Calculated properties

monoclinic Rb2LaCeO4 in P2/m, monoclinic
functional: r2SCAN+U
formation energy: -2.92 eV per atom

orthorhombic Cs2RbAgCl4 in Cmcm, orthorhombic
functional: r2SCAN+rVV10
formation energy: -1.84 eV per atom

cubic Ba3Ir4Zn4 in I-43m, cubic
functional: r2SCAN
formation energy: -0.34 eV per atom

Sr4NiAu in C2/c
functional: r2SCAN
formation energy: -0.20 eV per atom